Crystal & Space group & Method & Result & experimental value \\
\hline
ordered chalcopyrite ZnSnP2 & - & DFT-PBE & density 4.40 g/cm³; energy above competing phases -8 meV/atom; cohesive energy 3.02 eV/atom & density 4.527 g/cm³ (chalcopyrite, X-ray) \\
triclinic Sn2Ta2O3F8 & P-1 & r2SCAN+rVV10 & density 5.97 g/cm³; energy above competing phases 11 meV/atom; cohesive energy 5.60 eV/atom & - \\
orthorhombic Ti3ZnGa2Al4 & Cmmm & DFT-r2SCAN & density 4.95 g/cm³; cohesive energy 4.01 eV/atom; states at Fermi level 0.367 per eV per atom & - \\
rock-salt PbTe & Fm-3m & DFT-r2SCAN & density 7.96 g/cm³; energy above competing phases -297 meV/atom; cohesive energy 3.05 eV/atom & density 8.164 g/cm³ (altaite, 293 K), cohesive energy 465 kJ/mol (heats of formation) \\
rhombohedral Ba3Lu4O9 & R32 & DFT-r2SCAN & density 7.99 g/cm³; energy above competing phases 9 meV/atom; cohesive energy 6.50 eV/atom & - \\
Ti3MoSi8 & C222 & DFT-r2SCAN & density 4.67 g/cm³; energy above competing phases 26 meV/atom; cohesive energy 5.25 eV/atom; states at Fermi level 0.28 per eV per atom & - \\
trigonal Cs2Sr2U2O9 & P-3m1 & DFT-r2SCAN & density 6.71 g/cm³; energy above competing phases 70 meV/atom; cohesive energy 5.83 eV/atom & - \\
LaNi2Sn2 & I4/mmm & DFT-r2SCAN & density 7.88 g/cm³; energy above competing phases 45 meV/atom; cohesive energy 4.48 eV/atom; states at Fermi level 0.75 per eV per atom & - \\
tetragonal ZnMnFeF6 & P42nm & r2SCAN+U & density 4.35 g/cm³; energy above competing phases 4 meV/atom & - \\
tetragonal KFe2O4 & I-4 & r2SCAN+U & density 3.15 g/cm³; energy above competing phases 133 meV/atom & - \\
Na2GeP2Se6 & P312 & r2SCAN+rVV10 & density 3.88 g/cm³; cohesive energy 3.22 eV/atom & - \\
orthorhombic Co2Al3V5O20 & Cmcm & DFT-r2SCAN & density 4.01 g/cm³; energy above competing phases 19 meV/atom; cohesive energy 5.84 eV/atom & - \\
orthorhombic Zn2CoO3 & Cmc21 & DFT-r2SCAN & density 5.58 g/cm³; energy above competing phases 50 meV/atom; cohesive energy 4.14 eV/atom & - \\
hexagonal KMo3Se3 & P63/m & r2SCAN+rVV10 & density 5.92 g/cm³; energy above competing phases -114 meV/atom; cohesive energy 4.69 eV/atom & - \\
orthorhombic WReOsB & Cmc21 & DFT-r2SCAN & density 19.03 g/cm³; energy above competing phases 75 meV/atom; cohesive energy 7.62 eV/atom; states at Fermi level 0.57 per eV per atom & - \\
cubic TlI & Fm-3m & DFT-PBE & density 6.08 g/cm³; energy above competing phases -303 meV/atom; cohesive energy 2.34 eV/atom & TlI (Cmcm): cohesive energy 2.1 eV per atom; TlI (yellow rhombic, Cmcm): density 7.1 g/cm³ \\